{"compound": "a shorted capacitor of tetragonal (P4mm) PbTiO3 (001) between Rh-ended RhAl(001) electrodes", "system": "16 cation planes thick, ending in TiO2 below and PbO above, CsCl-type RhAl strained to fit the film, abrupt single-domain model, at the bottom electrode", "method": "PBEsol with a finer k-mesh on r²SCAN+rVV10 geometries", "remark": "the same calculation in r2SCAN+rVV10 missed its lab check; the electrode is strained by up to 7.8%; carriers spilled into the film in r2SCAN+rVV10, so barriers and fields reflect a pinned band edge, not the interface; includes any change in the interface's bonding", "ΔφBn on switching P from pointing toward the electrode to pointing away from it [eV]": 1.10}
{"compound": "Er-doped tetragonal (P42/nmc) HfO₂ with Er on 6.25% of cation sites and compensating vacancies on 1.56% of O sites", "system": "in-plane lattice fixed to the polar phase's (001) plane at 0% biaxial strain, most stable orientation of this phase, one Hf₃₀Er₂O₆₃ special quasirandom structure", "method": "r2SCAN", "remark": "the same calculation in r2SCAN+rVV10 missed its lab check; the tetragonal cell is distorted, and is tetragonal only on average; linear only in small fields", "mean static dielectric constant at fixed strain": 31.2, "static ε^S33 in the film frame, with the fourfold axis in the film plane": 33.7, "smallest eigenvalue of the static εr tensor at zero strain change": 20.5, "median principal value of the static relative permittivity tensor, constant strain": 29.8, "largest principal static relative permittivity ε^S": 43.3}
{"compound": "(-111)-oriented monoclinic HfO₂ after surface hydroxylation (2.3 × 10¹⁴ terminal and 2.3 × 10¹⁴ bridging OH groups/cm²)", "system": "N atom (bonded to 2 C and Si; accepting an H bond from O) of intact adsorbed SiMe2(NMe2)2, θ = 0.76 nm⁻²", "method": "HSE06 ΔSCF on r²SCAN+rVV10 geometries", "remark": "its lab check passed, but had no case like this", "EB(N 1s) (adsorbate-free surface E_vac = 0, calibrated to one experimental line) [eV]": 403.84}
{"compound": "clean copper (111) surface", "system": "H2O adsorbed on a full inhibitor layer of ethanethiol (bound by EtSH → C2H5S* + ½ H2; 6.1 per nm²), 1.48 nm² surface unit cell, gas-phase pressure of 10 Pa", "method": "transition-state theory on optB88-vdW//r²SCAN+rVV10", "remark": "r2SCAN+rVV10 missed its lab check on layers' densities and losses", "log10 of the equilibrium fractional coverage by the intact molecule at 250 °C, ignoring reactions": -8.2}
{"compound": "the gas-phase dissociative electron attachment e⁻ + SiMe2F(NHSiMe3) → SiMe2(NHSiMe3) + F⁻", "method": "r²SCAN-D4//ωB97X-D3(BJ)", "remark": "not checked against measurements", "thermochemical threshold Eth(0 K) [eV]": 3.49}
{"compound": "F⁻ production by DEA to gas-phase SiHFI with SiHI as the neutral fragment", "method": "PBE0-D3(BJ)//ωB97X-D3(BJ)", "remark": "not checked against measurements", "thermochemical threshold Eth(0 K) [eV]": 1.83}
{"compound": "hydrogen transfer from adsorbed Ta(NH₃)F₃ to the N-terminated ε-TaN(10-11) surface to form adsorbed Ta(NH₂)F₃", "method": "r²SCAN+rVV10//rev-vdW-DF2", "remark": "the same calculation in rev-vdW-DF2 missed its lab check", "intrinsic activation energy of the surface step, from the adsorbed reactant [eV]": 0.84}
{"compound": "diamond cubic Si", "system": "substitutional Co (Co_Si), zero net charge, N↑ − N↓ = 1", "method": "PBEsol (partly with r²SCAN force constants) + T-matrix and Boltzmann transport", "remark": "the same calculation in r2SCAN missed its lab check; leaves out scattering by the defect's spin or reorientation; rough, as it's largely extrapolated to long waves; rough, as its electronic state depends on the k-points", "phononic thermal conductivity at room temperature with 1 × 10²¹ defects per cubic centimetre [W m⁻¹ K⁻¹]": 11.5}